DFT results

Compound  Space group  Case  Method  Remark  Result
LaPSe4  P2_1/m, #11  -  HSE  -  theoretical bandgap in the monolayer limit 2.44 eV
BSeF  Pm  -  HSE  -  theoretical bandgap in the monolayer limit 4.46 eV
AgPd2F11  Ibam  -  HSE  -  theoretical bandgap in the monolayer limit 1.22 eV
GaSBr  Pca2_1, #29  -  HSE  -  theoretical bandgap in the monolayer limit 4.33 eV
KC6O3NH2Cl2  P-1, #2  -  HSE  -  theoretical bandgap in the monolayer limit 2.18 eV
AgPtCl6  C2/c, #15  -  r2SCAN+rVV10  -  theoretical bandgap in the monolayer limit 0.41 eV; theoretical monolayer band gap with spin-orbit coupling 0.40 eV
BiUSe4  C2/m, #12  -  HSE  -  theoretical bandgap in the monolayer limit 1.78 eV
ZrCl3 (zirconium trichloride)  C2/m, #12  -  HSE  -  theoretical bandgap in the monolayer limit 1.36 eV
As2O3 (arsenic trioxide)  P2_1, #4  layer: kind 2 of 2  HSE  -  theoretical bandgap in the monolayer limit 5.19 eV
PbHgBr4  C2/m, #12  -  HSE  -  theoretical bandgap in the monolayer limit 2.90 eV
C12H12CdCl2N2O2  P-1  -  HSE  -  theoretical bandgap in the monolayer limit 3.86 eV
PuI3 (plutonium triiodide)  Cmcm, #63  -  r2SCAN+rVV10  -  theoretical bandgap in the monolayer limit 0.59 eV; theoretical monolayer band gap with spin-orbit coupling 0.59 eV
TiTeS  P3m1, #156  -  r2SCAN+rVV10  -  theoretical bandgap in the monolayer limit 0.00 eV
CuGa2(SeO3)4  P2_1/c, #14  -  HSE  -  theoretical bandgap in the monolayer limit 4.22 eV
WMoTe4  Cmm2, #35  -  HSE  -  theoretical bandgap in the monolayer limit 1.48 eV
SiAs2 (silicon diarsenide)  Pbam, #55  -  HSE  -  theoretical bandgap in the monolayer limit 2.09 eV
C9H6N3O7Tb  P-1, #2  -  HSE  4f levels left out  theoretical bandgap in the monolayer limit 3.37 eV
MnMo2O8  P-1, #2  -  HSE  -  theoretical bandgap in the monolayer limit 3.58 eV
NiS2 (nickel disulfide)  R-3m, #166  -  HSE  -  theoretical bandgap in the monolayer limit 1.03 eV
BSe (boron monoselenide)  P-3m1, #164  -  HSE  -  theoretical bandgap in the monolayer limit 3.86 eV
CdGeI4  C2/m  -  HSE  -  theoretical bandgap in the monolayer limit 2.81 eV
Sr2ScO3I  P4/nmm, #129  -  HSE  -  theoretical bandgap in the monolayer limit 5.07 eV
C4H13N3NiO6V2  P-1, #2  -  r2SCAN+rVV10  -  theoretical bandgap in the monolayer limit 1.75 eV; theoretical lowest spin-allowed direct gap of the isolated layer 1.76 eV
KFe(CO)3(CN)3  R-3, #148  -  HSE  -  theoretical bandgap in the monolayer limit 6.19 eV